Calculated properties

According to r²SCAN, Nb2Ru3Ga (Cmmm) has a Ga 4p orbital occupancy per atom of 2.2 and a band center ε_4p − EF of occupied Ga states of -4.23 eV.
At the r²SCAN level, SrAcScO₄ (I4mm, No. 107) shows an O 2p orbital occupancy per atom of 5.0 and a centre of gravity of the occupied O 2p states with respect to the top of the valence band of -1.42 eV.
At the r²SCAN level, MgZrCuZn (F4̄3m, No. 216) shows a Zr 4d orbital occupancy per atom of 3.8, a band center ε_4d − EF of occupied Zr states of -2.20 eV, a Cu 3d orbital occupancy per atom of 9.7, a band center ε_3d − EF of occupied Cu states of -3.44 eV, a Zn 3d orbital occupancy per atom of 9.9 and a band center ε_3d − EF of occupied Zn states of -7.67 eV.
At the r²SCAN level, Ba₂Ag₅In₄ (Fmmm, No. 69) shows a Ba 5p orbital occupancy per atom of 6.0, a band center ε_5p − EF of occupied Ba states of -14.25 eV, an Ag 4d orbital occupancy per atom of 9.8, a band center ε_4d − EF of occupied Ag states of -5.08 eV, an In 5s orbital occupancy per atom of 1.4 and a band center ε_5s − EF of occupied In states of -5.64 eV.
According to r²SCAN, SrHg2O2Cl2 (P21/c) has a Hg 5d orbital occupancy per atom of 9.8, a centre of gravity of the occupied Hg 5d states with respect to the top of the valence band of -5.20 eV, an O 2p orbital occupancy per atom of 5.1, a centre of gravity of the occupied O 2p states with respect to the top of the valence band of -2.09 eV, a Cl 3p orbital occupancy per atom of 5.8 and a centre of gravity of the occupied Cl 3p states with respect to the top of the valence band of -1.55 eV.
At the r²SCAN level, Ag₃(AsO₄)₂ (P2₁/c, No. 14) shows an Ag 4d orbital occupancy per atom of 9.4, a centre of gravity of the occupied Ag 4d states with respect to the top of the valence band of -2.95 eV, an As 4s orbital occupancy per atom of 0.5, a centre of gravity of the occupied As 4s states with respect to the top of the valence band of -9.24 eV, an As 4p orbital occupancy per atom of 1.2 and a centre of gravity of the occupied As 4p states with respect to the top of the valence band of -5.38 eV.
At the r2SCAN+rVV10 level, Y₅Ni₂Te₂ (Cmcm, No. 63) shows a Te 5p orbital occupancy per atom of 4.5 and a band center ε_5p − EF of occupied Te states of -4.12 eV.
According to r2SCAN+rVV10, CsCu₂I₃ (Cmcm, No. 63) has a Cs 5p orbital occupancy per atom of 6.0, a centre of gravity of the occupied Cs 5p states with respect to the top of the valence band of -8.84 eV, a Cu 3d orbital occupancy per atom of 9.9, a centre of gravity of the occupied Cu 3d states with respect to the top of the valence band of -1.66 eV, an I 5p orbital occupancy per atom of 5.5 and a centre of gravity of the occupied I 5p states with respect to the top of the valence band of -3.14 eV.
At the r²SCAN level, La₂Ag₃ (Cmcm, No. 63) shows a La 5d orbital occupancy per atom of 2.3, a band center ε_5d − EF of occupied La states of -1.70 eV, a La 4f orbital occupancy per atom of 0.1, a band center ε_4f − EF of occupied La states of -1.68 eV, an Ag 4d orbital occupancy per atom of 9.8 and a band center ε_4d − EF of occupied Ag states of -5.10 eV.
According to r²SCAN, Ca₂BiTaO₆ (Cmc2₁, No. 36) has an O 2p orbital occupancy per atom of 5.1 and a centre of gravity of the occupied O 2p states with respect to the top of the valence band of -2.39 eV.
At the r2SCAN+rVV10 level, As₂OS₂ (P1, No. 1) shows a S 3p orbital occupancy per atom of 4.4 and a centre of gravity of the occupied S 3p states with respect to the top of the valence band of -2.55 eV.
At the r²SCAN level, Ta₅Mo₄Mn (P4/mmm, No. 123) shows a Ta 5d orbital occupancy per atom of 3.9, a band center ε_5d − EF of occupied Ta states of -2.20 eV, a Mo 4d orbital occupancy per atom of 5.3, a band center ε_4d − EF of occupied Mo states of -2.06 eV, a Mn 3d orbital occupancy per atom of 5.9 and a band center ε_3d − EF of occupied Mn states of -1.61 eV.
According to r2SCAN+rVV10, Tl₅Sn₃Br₁₂ (P6̄2m, No. 189) has a Br 4p orbital occupancy per atom of 5.3 and a band center ε_4p − EF of occupied Br states of -2.38 eV.
At the r2SCAN+rVV10 level, Dy₄N₂Te₃ (P2₁/c, No. 14) shows a Te 5p orbital occupancy per atom of 4.7 and a centre of gravity of the occupied Te 5p states with respect to the top of the valence band of -2.00 eV.
According to r²SCAN, La₂Rh₄Ga₃Sn (P4̄m2, No. 115) has a Sn 5p orbital occupancy per atom of 2.5 and a band center ε_5p − EF of occupied Sn states of -3.31 eV.
According to r²SCAN, Sr₂Rh₃ZnSb₄ (P4̄m2, No. 115) has a Rh 4d orbital occupancy per atom of 8.6, a band center ε_4d − EF of occupied Rh states of -2.40 eV, a Zn 3d orbital occupancy per atom of 10, a band center ε_3d − EF of occupied Zn states of -7.84 eV, a Sb 5s orbital occupancy per atom of 1.6 and a band center ε_5s − EF of occupied Sb states of -9.99 eV.
According to r²SCAN, Zr₂Co₂Ag (P4/mbm, No. 127) has a Zr 4d orbital occupancy per atom of 3.2, a band center ε_4d − EF of occupied Zr states of -2.21 eV, a Co 3d orbital occupancy per atom of 7.8, a band center ε_3d − EF of occupied Co states of -2.22 eV, an Ag 4d orbital occupancy per atom of 9.7 and a band center ε_4d − EF of occupied Ag states of -5.24 eV.
According to r²SCAN, Ca₃RhP₂ (Pnma, No. 62) has a Rh 4d orbital occupancy per atom of 8.7, a band center ε_4d − EF of occupied Rh states of -2.39 eV, a P 3p orbital occupancy per atom of 4.6 and a band center ε_3p − EF of occupied P states of -2.81 eV.
At the r²SCAN level, YPt₂Cu₃ (Imm2, No. 44) shows an Y 4d orbital occupancy per atom of 2.2, a band center ε_4d − EF of occupied Y states of -3.20 eV, a Pt 5d orbital occupancy per atom of 9.1, a band center ε_5d − EF of occupied Pt states of -3.48 eV, a Cu 3d orbital occupancy per atom of 9.8 and a band center ε_3d − EF of occupied Cu states of -2.81 eV.
At the r2SCAN+rVV10 level, KTi₃Bi₅ (P6/mmm, No. 191) shows a K 3p orbital occupancy per atom of 6.0, a band center ε_3p − EF of occupied K states of -15.43 eV, a Ti 3d orbital occupancy per atom of 3.0, a band center ε_3d − EF of occupied Ti states of -1.28 eV, a Bi 6s orbital occupancy per atom of 1.8 and a band center ε_6s − EF of occupied Bi states of -10.90 eV.
According to r²SCAN, Ca₄PtAg₂ (R3̄m, No. 166) has a Pt 5d orbital occupancy per atom of 9.5, a band center ε_5d − EF of occupied Pt states of -2.91 eV, an Ag 4d orbital occupancy per atom of 9.9 and a band center ε_4d − EF of occupied Ag states of -5.30 eV.
According to r²SCAN, BaPd₃Te₂ (C2/m, No. 12) has a Ba 5p orbital occupancy per atom of 6.0, a band center ε_5p − EF of occupied Ba states of -13.89 eV, a Pd 4d orbital occupancy per atom of 9.4, a band center ε_4d − EF of occupied Pd states of -2.59 eV, a Te 5s orbital occupancy per atom of 1.7 and a band center ε_5s − EF of occupied Te states of -12.01 eV.
According to r²SCAN, Tl2C2O4 (P21/c) has a Tl 6s orbital occupancy per atom of 1.8, a centre of gravity of the occupied Tl 6s states with respect to the top of the valence band of -2.99 eV, a Tl 6p orbital occupancy per atom of 0.6, a centre of gravity of the occupied Tl 6p states with respect to the top of the valence band of -3.43 eV, a C 2p orbital occupancy per atom of 1.9 and a centre of gravity of the occupied C 2p states with respect to the top of the valence band of -6.69 eV.
At the r²SCAN level, La4IrSn (C2/c) shows a La 5d orbital occupancy per atom of 2.2, a band center ε_5d − EF of occupied La states of -1.79 eV, a La 4f orbital occupancy per atom of 0.2, a band center ε_4f − EF of occupied La states of -1.70 eV, an Ir 5d orbital occupancy per atom of 7.9 and a band center ε_5d − EF of occupied Ir states of -3.00 eV.